B3LYP gives SrPb2SnTe3S in Pm (-2% uniaxial strain along [100]) a theoretical lowest direct band-gap energy E_dir of 1.761 eV.
SevenNet-l3i5 (machine-learned potential) gives In5Ag in I4/mcm, no. 140 a mean atomic volume of 26.1 Å3/atom.
SOGGA predicts that BiInCu2Ni2 in P-6m2, no. 187 has a formation energy per atom of 0.07 eV/atom.
PBEsol+D3(BJ) predicts that Cd4Pb2Se3Te3 in Cm, no. 8 (at 4.5 GPa) has a theoretical lowest direct band-gap energy E_dir of 0.923 eV.
optB88-vdW predicts that 1T-HfSe2 in P-3m1 (+1.5% uniaxial strain along [0001]) has a mean atomic volume of 25.6 Å3/atom.
DFT-r2SCAN predicts that TaMg2O3 in P-3m1, no. 164 has a mean atomic volume of 9.7 Å3/atom.
DFT-PBEsol gives SnPb2O4 in I4/mmm, no. 139 (at 3 GPa) a mean atomic volume of 14.7 Å3/atom.
rVV10 predicts that C10H6Tl2F4N4 in C2/m (at 4 GPa) (remark: doubtful) has a directional harmonic mean hole mass ⟨1/mh*⟩⁻¹ of 2.119 m_e.
rev-vdW-DF2 predicts that TiZrSe3Te in Cm, no. 8 (at 4.5 GPa) has a mean atomic volume of 22.3 Å3/atom.
DFT-r2SCAN gives InTi4N2S in P-6m2, no. 187 (+1.2% biaxial strain in the (11-20) plane) a length of lattice vector a of 3.155 Å, a unit-cell edge length c of 12.63 Å, a crystal density of 5.644 g/cc, a ⟨dNN⟩ of 2.264 Å, a min. Ti–1NN distance of 2.082 Å and a longest Ti–X distance (X = first-shell neighbor) of 2.154 Å.
BEEF-vdW predicts that Sc4SiPS2 in Fmmm, no. 69 has a N(E) within ~0.4 eV of EF of 0.288 states/eV per atom.
DFT-PBEsol gives Au2NbSe in R-3m a mean atomic volume of 20.1 Å3/atom.
DFT-PBEsol gives Au2VNb2 in I4/mmm, no. 139 a K0 of 199 GPa.
DFT-PBEsol predicts that Mg3MoO6 in R3 has a formation energy per atom of -2.53 eV/atom.
DFT-HSE06 gives Ag3Te6BrCl2 in P1, no. 1 a mean atomic volume of 30.2 Å3/atom.
SOGGA11 predicts that ZnRu3Si2 in P4/mmm, no. 123 (at 9 GPa) has a N(E) within ~0.2 eV of EF of 0.615 states/eV per atom.